Calculated properties

Ca2CoSn8 (P4/mmm, #123) | AM05 | DOS near E_F (about ±0.4 eV): 0.468 states/eV per atom
TaWS4 (P-6m2, #187), Nb_W defect, 1 in 4 | r2SCAN+rVV10 | DOS near E_F (about ±0.4 eV): 0.437 states/eV per atom
SnZnGe2O6 (R3), neutral F interstitial, 40-atom cell | DFT (LDA) | DOS near E_F (about ±0.4 eV): 0.050 states/eV per atom
Zr4InN3 (P63/mmc), neutral N vacancy (site 1 of 2), 48-atom cell | DFT-HSE06 | DOS near E_F (about ±0.4 eV): 0.275 states/eV per atom
Pt4Pd5Ge4 (P-1), neutral Ge vacancy, 26-atom cell | DFT-r2SCAN | DOS near E_F (about ±0.4 eV): 0.408 states/eV per atom
Ca2FeIr4Ge3 (P-4m2, #115) | DFT (LDA) (remark: not the ground state) | DOS near E_F (about ±0.4 eV): 0.574 states/eV per atom | electron spin polarization in an energy window around E_F: -24.83 % | maximum atom-resolved spin moment: 2.606 μ_B
Sc6PTe3Se2 (C2/m), Mo substituting for Sc (site 2 of 2), 1 in 18 | DFT-HSE06 | DOS near E_F (about ±0.4 eV): 0.315 states/eV per atom
Ti4MoC4N (R-3m, #166), O_N defect, 1 in 4 | DFT-r2SCAN | DOS near E_F (about ±0.4 eV): 0.352 states/eV per atom